DFT results

Compound & System & Theory & Remark & Excess energy over the rutile-type (P42/mnm) bulk crystal [meV per cation] \\
\hline
free-standing brookite TiO2(001) slab with 2 cation layers & indexed on a 9.2 × 5.4 × 5.1 Å cell, bare & r²SCAN on r²SCAN+rVV10 geometries & not checked against measurements; the film left that phase as it relaxed, and what it became depends on the search; these methods wrongly put other TiO2 phases below rutile & 528.2 \\